| crystal | system | method | remark | Fermi contact contribution to the ⁶³Cu hyperfine coupling [MHz] |
|---|---|---|---|---|
| corundum (Al2O3) | pair made of a substitutional calcium impurity at the aluminum site and interstitial copper (Ca_Al–Cu_i), charge +2, spin 1, about C1 symmetry, nucleus: Cu with 6 O at 1.87 to 1.92 Å and 1 Al at 2.27 Å, part of the defect and with the most spin | HSE06 hybrid DFT | transition-metal guests' couplings missed their lab check; much of the isotropic part may be the PAW potential's error; the orbital term is left out, and may be large | -293 |